1. InGaZnO4 in a low-density amorphous state at 5.53 g/cm³, O atom (bonded to 1 Ga and 2 Zn; 2.73 Å from the defect) at interstitial H (charge -1; as H on metal; nearest metals Zn at 1.7 Å, Zn at 1.7 Å, Ga at 3.3 Å, Zn at 3.5 Å and In at 3.7 Å): r²SCAN (remark: not checked against measurements; a learned potential made the glass; usually not the lowest form at this charge; without the cell's charged background, about 0.2 eV higher per unit of positive charge; with the core hole its sign may differ) initial-state O 1s binding-energy shift (relative to its element's mean in the defect-free film) -0.79 eV, initial-state O 1s binding-energy shift (relative to the same atom without the defect) -0.33 eV